DFT results

When Ir$_2$PtNi intermetallic in P4/mmm is calculated with HSE06 hybrid DFT (remark: doubtful: it includes the strain energy of another functional's geometry), the E − E(I$\bar{4}$m2) is 79.91 meV/atom.

We ran r2SCAN meta-GGA on FeCo$_2$Rh intermetallic in Pmm2 (remark: not the ground state; doubtful: it includes the strain energy of another functional's geometry) and found that its E − E(I$\bar{4}$m2) is 13.03 meV/atom.